r2SCAN gives Ti2Ru4PtAl3 (space group Cm) a density of states within about 0.4 eV of the Fermi level of 0.344 states/eV per atom.

r²SCAN+rVV10 gives Ga substituting for Al in Heusler NbCo2Al (space group Fm-3m) (1 in 8) a density of states within about 0.4 eV of the Fermi level of 0.244 states/eV per atom, a spin polarisation near the Fermi level of 90.18 %, a net spin moment of the cell of 16 μB and a largest spin moment on one atom of 1.185 μB.

HSE06 predicts that AlGeNi2Si2 (space group P21, monoclinic) has a volume of 13 Å³ per atom.

PET-OMAD-S (machine-learned potential) gives the neutral Ta_Nb defect (site 1 of 5) in AsNb7P7Ta (space group P2, monoclinic) (32-atom supercell, referenced to the pure elements) a defect formation energy of 0.1 eV.

HSE06 predicts that AlNi3TlY (space group Imma, orthorhombic) has a calculated band gap of 0.0 eV.

HSE06 gives CoSi2TaZr (space group I-4m2, tetragonal) a density of states within about 0.4 eV of the Fermi level of 0.357 states/eV per atom, a spin polarisation near the Fermi level of 11.47 % and a largest spin moment on one atom of 1.877 μB.

PET-MAD-S 1.6 (machine-learned potential) predicts that NaBC (space group P63/mmc) has an energy of formation of -0.2 eV per atom.

PBEsol predicts that the (101) surface of TiCo5Al4 (space group P4/mmm) (5.6 Å film) has a work function of 4.1 eV.